DFT results

[r²SCAN] GaZn₇La₂ (P4mm, #99): magnetic moment = 0.00 μB per atom
[r2SCAN+rVV10] FeZnB₄C₁₆N₁₆ (P3̄m1, #164): density = 1.77 g/cm³, energy above competing phases = 547 meV/atom, cohesive energy = 5.89 eV/atom
[r2SCANh] VIrO₅ (C2/c, #15): calculated least direct gap = 1.02 eV, density = 5.88 g/cm³, energy above competing phases = 83 meV/atom
[r2SCAN+rVV10] MgCdSe2 (Pna21), neutral Se vacancy, Se-rich: formation energy = 3.43 eV
[r²SCAN] Hf₃C₂N (P3̄m1, #164): volume = 12.2 Å³ per atom
[the study of a defect (r2SCAN, along one configuration coordinate)] CdAg₂SiS₄ (I4̄2m, #121), Co incorporated on the Ag sublattice: width of the defect's emission band at half its height, at 300 K = 0.28 eV, defect's Huang-Rhys factor = 6.9
[r²SCAN] orthorhombic scandium tungstate, neutral W vacancy, W-rich chemical potentials: formation energy = 13.02 eV
[r2SCAN0] SnCa₁₇Ba₉O₂₇ (P3m1, #156): magnetic moment = 0.00 μB per atom